Simulation summary

| Crystal | Space group | Case | Method | Remark | Result |
|---|---|---|---|---|---|
| CdZrN2 | No. 166 | - | MACE-MPA-0 (machine-learned potential) | without LO-TO splitting | top zone-centre optical mode 563 cm-1 |
| MgCd3Te4 | No. 156 | uniaxial strain ε = +3% along [11-20] | HSE06@PBE | - | computed VBM–CBM gap 1.53 eV |
| In3Ga3NAs5 | Pm | - | MS2 | - | volume per atom 23.1 Å³ per atom |
| Ba2BiTaO6 | Fm-3m | - | MACE-MPA-0 (machine-learned potential) | - | volume per atom 16.5 Å³ per atom |